Relaxed structures from a DFT study of Pt(CH2CCH2) adsorbed on Pt(111)

They can include metastable forms and reference structures, such as a clean host or a free molecule. Learned potentials proposed many of the starting structures, and made any amorphous part.

A slab (C3H4Pt77), relaxed in rev-vdW-DF2 with the first 38 atoms held:
84
Lattice="12.1874 0 0 -6.0937 10.5546 0 0 0 25" pbc="T T F"
Pt 0 0 6
Pt 4.811 0.555 6
Pt 9.622 1.111 6
Pt 2.245 1.667 6
Pt 7.056 2.222 6
Pt -0.321 2.777 6
Pt 4.49 3.333 6
Pt 9.301 3.889 6
Pt 1.924 4.444 6
Pt 6.735 5 6
Pt -0.641 5.555 6
Pt 4.169 6.111 6
Pt -3.207 6.666 6
Pt 1.604 7.222 6
Pt 6.414 7.777 6
Pt -0.962 8.333 6
Pt 3.849 8.888 6
Pt -3.528 9.444 6
Pt 1.283 9.999 6
Pt 3.207 0.37 8.283
Pt 8.018 0.926 8.283
Pt 0.641 1.481 8.283
Pt 5.452 2.037 8.283
Pt 10.263 2.592 8.283
Pt 2.886 3.148 8.283
Pt 7.697 3.703 8.283
Pt 0.321 4.259 8.283
Pt 5.132 4.814 8.283
Pt -2.245 5.37 8.283
Pt 2.566 5.925 8.283
Pt 7.377 6.481 8.283
Pt 0 7.036 8.283
Pt 4.811 7.592 8.283
Pt -2.566 8.147 8.283
Pt 2.245 8.703 8.283
Pt -5.132 9.258 8.283
Pt -0.321 9.814 8.283
Pt 4.49 10.369 8.283
Pt 1.616 0.175 10.529
Pt 6.417 0.737 10.534
Pt 11.249 1.294 10.54
Pt 8.675 2.404 10.532
Pt -1.262 4.068 10.538
Pt 5.794 6.282 10.544
Pt -1.589 6.83 10.534
Pt 3.202 7.404 10.518
Pt 0.643 8.513 10.525
Pt -1.926 9.613 10.53
Pt 2.894 10.19 10.528
Pt 3.868 1.858 10.575
Pt 1.312 2.976 10.58
Pt 6.082 3.512 10.583
Pt 3.549 4.601 10.595
Pt 8.339 5.16 10.563
Pt 0.993 5.71 10.581
Pt -4.167 7.941 10.553
Pt 5.466 9.056 10.553
Pt 4.114 6.275 12.719
Pt 4.83 0.475 12.817
Pt 9.658 1.115 12.835
Pt 2.234 1.607 12.821
Pt 7.12 2.195 12.811
Pt -0.283 2.777 12.843
Pt 9.383 3.868 12.845
Pt -3.153 6.668 12.845
Pt 1.576 7.263 12.827
Pt -0.943 8.31 12.831
Pt 3.853 8.961 12.834
Pt -3.518 9.411 12.841
Pt 1.3 10.006 12.835
Pt -6.073 10.547 12.838
Pt 6.866 4.983 12.851
Pt -0.605 5.548 12.851
Pt 6.442 7.772 12.908
Pt 4.512 3.216 12.994
Pt 1.988 4.454 13.017
Pt 5.36 5.706 14.86
C 4.108 4.202 15.011
C 2.648 4.458 15.026
C 4.624 2.879 15.134
H 3.936 2.082 15.441
H 5.668 2.721 15.411
H 2.366 5.448 15.405
H 2.089 3.653 15.531

A slab (C3H4Pt77), relaxed in rev-vdW-DF2 with the first 38 atoms held:
84
Lattice="12.1874 0 0 -6.0937 10.5546 0 0 0 25" pbc="T T F"
Pt 0 0 6
Pt 4.811 0.555 6
Pt 9.622 1.111 6
Pt 2.245 1.667 6
Pt 7.056 2.222 6
Pt -0.321 2.777 6
Pt 4.49 3.333 6
Pt 9.301 3.889 6
Pt 1.924 4.444 6
Pt 6.735 5 6
Pt -0.641 5.555 6
Pt 4.169 6.111 6
Pt -3.207 6.666 6
Pt 1.604 7.222 6
Pt 6.414 7.777 6
Pt -0.962 8.333 6
Pt 3.849 8.888 6
Pt -3.528 9.444 6
Pt 1.283 9.999 6
Pt 3.207 0.37 8.283
Pt 8.018 0.926 8.283
Pt 0.641 1.481 8.283
Pt 5.452 2.037 8.283
Pt 10.263 2.592 8.283
Pt 2.886 3.148 8.283
Pt 7.697 3.703 8.283
Pt 0.321 4.259 8.283
Pt 5.132 4.814 8.283
Pt -2.245 5.37 8.283
Pt 2.566 5.925 8.283
Pt 7.377 6.481 8.283
Pt 0 7.036 8.283
Pt 4.811 7.592 8.283
Pt -2.566 8.147 8.283
Pt 2.245 8.703 8.283
Pt -5.132 9.258 8.283
Pt -0.321 9.814 8.283
Pt 4.49 10.369 8.283
Pt 1.6 0.169 10.539
Pt 6.424 0.746 10.547
Pt 11.222 1.309 10.541
Pt 3.847 1.835 10.53
Pt 8.671 2.425 10.541
Pt 1.276 2.947 10.532
Pt 6.089 3.524 10.532
Pt 3.525 4.626 10.54
Pt 8.344 5.195 10.541
Pt 0.96 5.724 10.538
Pt 5.775 6.299 10.539
Pt 3.225 7.419 10.53
Pt -4.178 7.966 10.541
Pt -1.268 4.119 10.596
Pt -1.592 6.857 10.581
Pt 0.632 8.52 10.561
Pt 5.431 9.077 10.568
Pt -1.908 9.592 10.599
Pt 2.896 10.184 10.555
Pt 1.643 7.077 12.704
Pt 12.157 0.004 12.844
Pt 4.775 0.591 12.841
Pt 9.626 1.147 12.837
Pt 2.23 1.658 12.831
Pt 7.048 2.297 12.835
Pt -0.33 2.782 12.843
Pt 4.488 3.337 12.836
Pt 9.3 3.922 12.846
Pt 1.932 4.373 12.831
Pt 6.727 5.023 12.835
Pt 4.196 6.095 12.836
Pt -3.24 6.687 12.829
Pt 6.39 7.799 12.847
Pt 1.23 10.137 12.793
Pt -3.56 9.462 12.851
Pt -0.653 5.583 13.032
Pt -0.981 8.367 13.019
Pt 3.808 8.892 12.954
C -0.3 7.85 14.848
Pt 1.799 8.608 14.788
C -0.461 6.373 14.965
H 0.389 5.855 15.434
H -1.406 6.132 15.479
C -0.007 8.741 15.916
H -0.333 9.784 15.865
H 0.078 8.317 16.925

A slab (C3H4Pt77), relaxed in rev-vdW-DF2 with the first 38 atoms held:
84
Lattice="12.1874 0 0 -6.0937 10.5546 0 0 0 25" pbc="T T F"
Pt 0 0 6
Pt 4.811 0.555 6
Pt 9.622 1.111 6
Pt 2.245 1.667 6
Pt 7.056 2.222 6
Pt -0.321 2.777 6
Pt 4.49 3.333 6
Pt 9.301 3.889 6
Pt 1.924 4.444 6
Pt 6.735 5 6
Pt -0.641 5.555 6
Pt 4.169 6.111 6
Pt -3.207 6.666 6
Pt 1.604 7.222 6
Pt 6.414 7.777 6
Pt -0.962 8.333 6
Pt 3.849 8.888 6
Pt -3.528 9.444 6
Pt 1.283 9.999 6
Pt 3.207 0.37 8.283
Pt 8.018 0.926 8.283
Pt 0.641 1.481 8.283
Pt 5.452 2.037 8.283
Pt 10.263 2.592 8.283
Pt 2.886 3.148 8.283
Pt 7.697 3.703 8.283
Pt 0.321 4.259 8.283
Pt 5.132 4.814 8.283
Pt -2.245 5.37 8.283
Pt 2.566 5.925 8.283
Pt 7.377 6.481 8.283
Pt 0 7.036 8.283
Pt 4.811 7.592 8.283
Pt -2.566 8.147 8.283
Pt 2.245 8.703 8.283
Pt -5.132 9.258 8.283
Pt -0.321 9.814 8.283
Pt 4.49 10.369 8.283
Pt 1.619 0.168 10.526
Pt 6.419 0.722 10.538
Pt 11.229 1.285 10.534
Pt 8.652 2.398 10.534
Pt -1.298 4.061 10.542
Pt 5.783 6.284 10.54
Pt -1.609 6.818 10.54
Pt 3.188 7.411 10.514
Pt -4.154 7.938 10.533
Pt 5.456 9.061 10.534
Pt -1.91 9.603 10.533
Pt 2.882 10.178 10.536
Pt 3.874 1.854 10.583
Pt 1.284 2.965 10.563
Pt 6.081 3.514 10.602
Pt 3.536 4.598 10.577
Pt 8.297 5.156 10.597
Pt 0.967 5.727 10.559
Pt 0.644 8.489 10.552
Pt 4.245 6.216 12.692
Pt 4.836 0.437 12.831
Pt 9.627 1.083 12.837
Pt 2.227 1.58 12.817
Pt 7.094 2.146 12.827
Pt -0.351 2.729 12.84
Pt -0.657 5.513 12.845
Pt -3.198 6.62 12.849
Pt 6.473 7.794 12.821
Pt -0.933 8.26 12.843
Pt 3.859 8.914 12.832
Pt -3.502 9.392 12.832
Pt 1.299 9.939 12.847
Pt 6.1 10.533 12.828
Pt 9.29 3.849 12.851
Pt 1.881 4.336 12.852
Pt 1.62 7.169 12.912
Pt 4.502 3.18 13.001
Pt 6.704 4.965 13.029
Pt 3.086 5.528 14.852
C 4.638 4.321 15.013
C 6.015 4.869 15.028
C 4.415 2.918 15.145
H 3.425 2.545 15.417
H 6.085 5.901 15.394
H 5.251 2.293 15.483
H 6.722 4.201 15.546

A slab (C3H4Pt77), relaxed in rev-vdW-DF2 with the first 38 atoms held:
84
Lattice="12.1874 0 0 -6.0937 10.5546 0 0 0 25" pbc="T T F"
Pt 0 0 6
Pt 4.811 0.555 6
Pt 9.622 1.111 6
Pt 2.245 1.667 6
Pt 7.056 2.222 6
Pt -0.321 2.777 6
Pt 4.49 3.333 6
Pt 9.301 3.889 6
Pt 1.924 4.444 6
Pt 6.735 5 6
Pt -0.641 5.555 6
Pt 4.169 6.111 6
Pt -3.207 6.666 6
Pt 1.604 7.222 6
Pt 6.414 7.777 6
Pt -0.962 8.333 6
Pt 3.849 8.888 6
Pt -3.528 9.444 6
Pt 1.283 9.999 6
Pt 3.207 0.37 8.283
Pt 8.018 0.926 8.283
Pt 0.641 1.481 8.283
Pt 5.452 2.037 8.283
Pt 10.263 2.592 8.283
Pt 2.886 3.148 8.283
Pt 7.697 3.703 8.283
Pt 0.321 4.259 8.283
Pt 5.132 4.814 8.283
Pt -2.245 5.37 8.283
Pt 2.566 5.925 8.283
Pt 7.377 6.481 8.283
Pt 0 7.036 8.283
Pt 4.811 7.592 8.283
Pt -2.566 8.147 8.283
Pt 2.245 8.703 8.283
Pt -5.132 9.258 8.283
Pt -0.321 9.814 8.283
Pt 4.49 10.369 8.283
Pt 1.603 0.164 10.517
Pt 6.417 0.752 10.539
Pt 8.652 2.419 10.544
Pt 1.282 2.963 10.539
Pt 3.561 4.631 10.524
Pt 8.321 5.176 10.543
Pt 0.959 5.739 10.541
Pt -4.172 7.938 10.536
Pt 0.637 8.532 10.517
Pt 5.455 9.066 10.539
Pt -1.926 9.627 10.534
Pt 2.896 10.193 10.536
Pt 11.235 1.317 10.569
Pt 3.863 1.865 10.551
Pt 6.064 3.517 10.615
Pt -1.273 4.074 10.572
Pt 5.74 6.284 10.614
Pt -1.596 6.828 10.569
Pt 3.223 7.397 10.552
Pt 2.101 4.464 12.698
Pt 4.825 0.536 12.836
Pt 9.622 1.127 12.842
Pt 2.248 1.578 12.763
Pt 9.326 3.896 12.846
Pt -3.208 6.671 12.849
Pt 1.585 7.316 12.764
Pt -0.963 8.363 12.841
Pt 3.858 8.929 12.832
Pt -3.513 9.416 12.836
Pt 1.292 10.037 12.835
Pt 6.099 10.526 12.839
Pt 7.08 2.227 12.861
Pt -0.309 2.718 12.902
Pt 6.764 5.004 12.868
Pt -0.648 5.624 12.904
Pt 6.438 7.783 12.855
Pt 4.546 3.266 13.049
Pt 4.2 6.198 13.041
C 2.694 4.54 14.71
Pt 0.646 4.296 14.857
C 3.3 5.869 14.947
C 3.595 3.391 14.953
H 2.594 6.685 15.147
H 3.099 2.433 15.16
H 4.409 3.596 15.666
H 4.139 5.864 15.661
